First-principles data

HfSnSe2S2 (No. 1)
functional: DFT (PBE)
formation energy: -0.75 eV/atom

ZnSiCS(11-20) (No. 160), thickness t = 8.2 Å
functional: PBEsol+D3(BJ)
remark: doubtful: it includes the strain energy of another functional's geometry
surface energy: 1.48 J/m2

BiSbSeTe2 (No. 8), point defect As_Se (3-fold site), 1-in-6 replacement
functional: r²SCAN+D3(BJ)
lattice constant a: 7.337 Å
lattice constant b: 4.233 Å
lattice constant c: 20.39 Å
mean distance from the doped site to its 3 nearest neighbours: 2.777 Å
change in volume per atom: -1.027 %

SnSi3S8 (No. 5)
functional: r2SCAN meta-GGA
remark: doubtful
hole mass (harmonic mean over directions): 1.639 m_e

Ca6N2AsP (No. 31)
functional: DFT (PBE)
volume: 21.5 Å³/atom

Hf2Sn2S3TeSe4 (Pm)
functional: r²SCAN+D3(BJ)
mean distance from Se to its 3 nearest neighbours: 2.689 Å
mean distance from Te to its 3 nearest neighbours: 2.912 Å

SnGe4SeTe4(11-20) (No. 160), thickness t = 8.4 Å
functional: TPSS
electron affinity: 4.00 eV

Hf2ZrTiO8 (No. 21)
functional: PBE0
theoretical band gap: 5.31 eV

TiNbCN (No. 187), neutral point defect V_Nb (next to 5 C), 36-site supercell, all Δμ = 0 relative to the elemental phases
functional: r2SCAN meta-GGA
formation energy: 4.57 eV

BiSb3Se2Te4 (No. 6)
functional: DFT (PBEsol)
remark: doubtful
hole mass (harmonic mean over directions): 0.678 m_e

Ge3Si3N8 (No. 174), neutral point defect N_i, 28-atom supercell
functional: DFT-LDA
net spin moment of the cell: 1 μB
largest spin moment on one atom: 0.323 μB

WRu (No. 187), neutral point defect V_Ru, Ru-rich environment, 36 atoms per supercell
functional: DFT (PBE)
remark: doubtful: it includes the strain energy of another functional's geometry
formation energy: 2.81 eV